Simulation summary

Calculations on tetragonal LaRhSiN (P4/nmm, #129) with r2SCAN yield a density of states within about 0.4 eV of the Fermi level of 0.333 states/eV per atom.

Calculations on a neutral O interstitial in Sr2TiGaO6 (Fm-3m) (30-atom cell) with PBEsol (remark: doubtful: the average over energy may be far from the value at the Fermi level itself, and can even change the other way) yield a density of states within about 0.4 eV of the Fermi level of 0.366 states/eV per atom.

Calculations on neutral Vac(Ta) in cubic Ta6GaSb (Pm-3, #200) (32-site supercell) with HSEsol yield a density of states within about 0.4 eV of the Fermi level of 0.678 states/eV per atom.

With HSE06+D3(BJ), we obtain for neutral Zr(Hf) (next to 4 S) in monoclinic Hf3ZrS7Te (Pm, #6) (24-site supercell) (remark: doubtful: the average over energy may be far from the value at the Fermi level itself, and can even change the other way) a density of states within about 0.4 eV of the Fermi level of 0.070 states/eV per atom.